We ran r2SCAN meta-GGA on CaSnO3 (R-3, no. 148) and found that its mean on site force constant (Ca) is 144 N/m, its mean on site force constant (Sn) is 416 N/m and its mean on site force constant (O) is 195 N/m.
We ran r2SCAN meta-GGA on YbCu2 (Imma, no. 74) and found that its mean on site force constant (Yb) is 84 N/m and its mean on site force constant (Cu) is 76 N/m.